{"formula": "SnAg2 (10-10) surface", "sg": "P-3m1, No. 164", "xc": "r2SCAN+rVV10", "E_vac − EF [eV]": 4.3}
{"formula": "ScTbSe2 (10-10) surface", "sg": "P-3m1, No. 164", "xc": "r²SCAN", "E_vac − EF [eV]": 3.4}
{"formula": "Ta7Ca6N14 (0001) surface", "sg": "R-3, No. 148", "xc": "PBEsol", "E_vac − EF [eV]": 2.9}
{"formula": "Ni3Ge", "sg": "P63/mmc", "case": "(20-21) surface, no spin", "xc": "r²SCAN", "E_vac − EF [eV]": 4.9}